DFT results

Compound	Space group	Case	Method	Result
Mg23Y6	Fm-3m, #225	H interstitial	BEEF-vdW	change of the cell's net moment with one H atom added 0.00 μB
ScZr2C2O2	R-3m	(11-26) surface	DFT-r2SCAN	work function 2.51 eV
GeRu3Si2	Pmma, #51	-	DFT-r2SCAN	bulk modulus 262 GPa
CuI2O2Sr2	I4/mmm, #139	-	r2SCAN+U+rVV10	density 5.43 g/cm³; energy above competing phases -33 meV/atom
AsSeV2	P-6m2, #187	-	DFT-r2SCAN	largest atomic moment 1.97 μB; magnetisation 0.00 T; lead of parallel spins over the best other order -131 meV per magnetic atom
HfLiO3Rb	C2/c, #15	-	DFT-r2SCAN	density 5.89 g/cm³; energy above competing phases 57 meV/atom; cohesive energy 5.66 eV/atom
Ta4Ag	C2/m	-	DFT-r2SCAN	magnetic moment 0.00 μB per atom
AgS2Y	R-3m, #166	-	DFT-r2SCAN	density 4.02 g/cm³; energy above competing phases 46 meV/atom; cohesive energy 4.74 eV/atom
CsIr4GaAl2Ge	P4/nmm	-	r2SCAN+rVV10	magnetic moment 0.00 μB per atom
Be2GaN4P	Pc, #7	-	DFT-HSE06	theoretical least direct gap 6.59 eV; theoretical band gap with spin-orbit coupling 6.52 eV
Ag3S4Ta	P-43m, #215	-	DFT-r2SCAN	bulk modulus 24 GPa
In4SSe5	C2/m, #12	(100) surface plane	r2SCAN+rVV10	surface energy 0.29 J/m²